Q: What does ωB97M(2)//PBE0-D3(BJ) give for the gas-phase reaction MoBr4 + SiH4 → MoHBr3 + SiH3Br (remark: not checked against measurements)?
A: The ΔH_298K for the reaction is 44.5 kJ/mol.

Q: What does r²SCAN+rVV10 give for a single Cu adatom on one layer of pseudomorphic Rh on Ru(0001) (remark: not checked against measurements; the added element's arrangement is assumed)?
A: The hopping diffusion barrier E_hop along the lowest-barrier direction is 0.105 eV.

Task: estimate the rev-vdW-DF2 result for an ordered monolayer of the silanetriol C4H12O3Si (O-H* + R-Si(OH)3 → O-Si(OH)2R* + H2O, R = butyl) on α-cristobalite SiO2(101) (4.9 single silanols/nm²) (remark: this kind of calculation missed its lab check; the silanes aren't cross-linked).
Answer: more stable of the coverages 2.45 and 4.9 by energy per molecule 2.45 molecules/nm²

Task: estimate the HSE06 on r²SCAN geometries result for an O atom (bonded to 1 In and 2 Ga; 2.81 Å from the defect) at an O vacancy (charge +2; the missing O was bonded to 2 In and 1 Ga; nearest metals In at 2.4 Å, Ga at 2.6 Å, Ga at 2.8 Å, In at 3.0 Å and Ga at 3.2 Å) in amorphous InGaZnO_x (In/Ga/Zn molar ratio 1/2/1) (remark: such values missed their lab check; a learned potential made the glass).
Answer: ¹⁷O quadrupole coupling constant (C_Q) 5.07 MHz

Q: What does harmonic transition-state theory on RPBE//rev-vdW-DF2 give for *H2O + *F → *HF + *OH on Mo(321)?
A: The log10 of the forward rate constant in s⁻¹ at 200 °C, per site at unit coverages is 6.0, the log10 of the forward rate constant in s⁻¹ at 300 °C, per site at unit coverages is 7.1, the log10 of the forward rate constant in s⁻¹ at 400 °C, per site at unit coverages is 7.8 and the log10 kb (s⁻¹ per site, unit coverages) at 300 °C is 10.2.

Task: estimate the rev-vdW-DF2//r²SCAN+rVV10 result for the reaction Si-H* + SiHCl3 → Si-SiHCl2* + HCl (ligand exchange on a hydrogen-ended surface) on H-terminated Si(100)-(2×1) with one H per dimer atom (1.18 nm² surface cell) (remark: not checked against measurements).
Answer: ΔE_ads before reaction (negative if bound) -0.29 eV, E(separated products) − E(separated reactants) 0.50 eV, reaction energy excluding product desorption (separated reactants to adsorbed products) 0.37 eV and energy required to desorb the gaseous product 0.13 eV

Q: What does r²SCAN+rVV10 give for initially bare anatase TiO2(101), after replacing 0.9 O per nm² by 2 Br each (1.16 nm² cell) (remark: from a provisional projection)?
A: The mean ICOHP of the intact Ti–O back bonds before modification, for surface Ti bonded to 1 Br of the added atoms is -4.33 eV and the final-state average ICOHP of the unbroken back bonds to O of surface Ti atoms having 1 added Br neighbors is -4.40 eV.

Q: What does r2SCAN give for a Ti atom (bonded to 5 N at 2.02 to 2.22 Å; in the electrode's outer plane) in a stack of a-Ta2O5 between two TiN(001) contacts (remark: one small model of the interface)?
A: The net atomic charge of Ti from Bader analysis of the ground state is 1.84 e.

Q: What does r2SCAN give for an In atom (with a share of the trapped electrons; neighbours O at 2.14, 2.23, 2.24, 2.38 and 2.63 Å; nearest metal In at 2.80 Å; 5.23 Å from the defect) at an O vacancy holding one H (charge -1; as H on metal; the missing O was bonded to 2 In and 2 Ga; nearest metals Ga at 1.8 Å, Ga at 2.3 Å, In at 2.5 Å, Zn at 3.4 Å and In at 3.5 Å) in amorphous InGaZnO4 generated with a cooling rate of 270 K/ps (remark: a learned potential made the glass; the structure isn't a minimum in HSE06; it may ionize in a larger cell; metals trap two of the electrons, and in HSE06 such forms are almost never as stable as charge +1; includes a lasting rearrangement of the glass)?
A: The ns(defect) − ns(no defect) within the same atom's sphere is 0.11.

Task: estimate the PBEsol result for the head-to-tail 90° domain wall on (101) in tetragonal PbTiO3 (remark: not checked against measurements).
Answer: domain wall energy per unit area 73.4 mJ/m², Peierls barrier of the domain wall per unit area 13.6 mJ/m² and ΔP between the adjacent domains 151.7 μC cm⁻²

Q: What does HSE06 on r²SCAN geometries give for a Ga atom (bonded to 5 O at 1.87 to 2.04 Å) in amorphous Ga-Zn-O with Ga:Zn = 2:1 (defect-free, melt-quenched sample 2) (remark: such values missed their lab check; a learned potential made the glass)?
A: The ⁷¹Ga quadrupole coupling C_Q (eQV_zz/h) is 9.9 MHz.

Q: What does HSE06 give for an O vacancy near the interface of Al2O3 on GaN(0001) (0.8 Å into the amorphous Al2O3 from interface 1, the Ga face, (0001), of GaN against Al2O3, at a site bonded to 2 Al + 1 Ga) (remark: one site in one model)?
A: The total spin magnetisation in charge state +2 is 0.00 Bohr magnetons and the nearest Al–Al spacing across the vacancy for q = +2 is 2.94 Å.

Task: estimate the HSE06 result for B on Ga's site next to F on N's site in wurtzite GaN (space group P63mc) (in its lowest form at each charge) (remark: its two charges lie on unlike sites or axes; not checked against measurements).
Answer: defect level E(+2/0) − Ev, hydrostatic strain with ΔV/V₀ = -1.5% 2.705 eV, defect level E(+2/0) − Ev, hydrostatic strain with ΔV/V₀ = +1.5% 2.762 eV, CTL (+2/0) referenced to the valence band edge, -2% in-plane biaxial strain on (001) 2.213 eV, (+2/0) charge transition level above the VBM at -1% strain under uniaxial stress along [100], most favorable defect orientation 2.649 eV and (+2/0) charge transition level above the VBM at +1% strain under uniaxial stress along [100], most favorable defect orientation 2.800 eV

Q: What does r2SCAN give for a (111) slab of cadmium telluride (CdTe) (space group F-43m) (18.9 Å thick slab, stepped cut, 9.27 × 9.27 Å surface cell, γ = 60°, Te atom 0.06 Å below the topmost atom on one of the two faces) (remark: may depend on the slab's thickness)?
A: The QTAIM atomic charge is -0.64 e and the minimum Te-Cd distance is 2.867 Å.

Task: estimate the PBE0-D3(BJ) on r²SCAN+rVV10 geometries result for the reaction Si-O + H2O → Si-OH + H-O of one molecule with one Si-O bond in phosphosilicate glass with one P to eight Si (modelled as Si32P4O74) (at one 1.62 Å bond picked for a low transition state, with the attacked Si bonded to 4 O, and the leaving O to 2 Si at an angle of 132° to the bond) (remark: not checked against measurements; the glass is a bond-switching model).
Answer: pre-reaction complex (PRC) formation energy from the free gas molecule and the empty glass host -0.56 eV

Task: estimate the r²SCAN ΔSCF on r²SCAN+rVV10 geometries result for a C atom (in C6H18N3Sn; bonded to 3 H and N; C-N 1.47 Å) of reacted Sn(NMe2)4 (split into C6H18N3Sn (on Al and Ru) and C2H6N (on Al and Ru)) on clean (110)-oriented RuAl surface (areal coverage of 1.00 per square nanometer) (remark: not checked against measurements; other products may be lower).
Answer: work-function-corrected C 1s binding energy shift (adsorbate-free surface Φ added) from C bonded to 3 H and N in tetrakis(dimethylamido)tin(IV) vapour -1.05 eV, initial-state effect on the C 1s XPS shift from C bound to 3 H and N in the free Sn(NMe2)4 molecule, vacuum-referenced by adding the adsorbate-free surface's work function 1.50 eV and final-state (screening) part of the C 1s shift (relative to C bonded to 3 H and N in gaseous Sn(NMe2)4, after adding the adsorbate-free surface's work function) -2.55 eV